Task: estimate the ωB97X-D3(BJ) result for gaseous SH(OiPr) (name: hydrido(isopropoxo)sulfur).
Answer: S–H interatomic distance (central atom to ligand) 1.350 Å, S-O internuclear distance 1.643 Å and θ_H-S-O 100 deg

Q: What does ωB97X-D3(BJ) give for gaseous SH(NEt2) (name: (diethylamido)hydridosulfur)?
A: The S–H interatomic distance (central atom to ligand) is 1.360 Å, the S-N internuclear distance is 1.689 Å and the θ_H-S-N is 100 deg.